Q: What does r²SCAN+D3(BJ)-ATM give for Ge substituting for Al in HgGaAlTe4 [I-4] (1 in 5)?
A: The total spin moment m_s of the cell is 0.995 μB and the maximum local spin moment is 0.109 μB.